DFT results

rev-vdW-DF2 gives the surface step SiH2Cl2* → SiH2Cl* + Cl* on the Ni termination of δ-Ni2Si(100) (cell axes b < a < c) covered beforehand with 5.7 CO per nm² (1.05 nm² cell) (remark: the barrier may be too high, as the path starts above the reactants' lowest state; the saddle has no imaginary mode on a rigid slab; the layer rearranges into a higher form than its reference, and a lower one may exist; the barrier may be too low, as DFT didn't follow the whole path) a Cl-Si bond length in the transition state (breaking bond) of 3.33 angstrom, a net adsorbate charge at the transition state from Bader analysis of -0.41 e and a zero-point energy correction to the forward activation energy of 0.03 eV.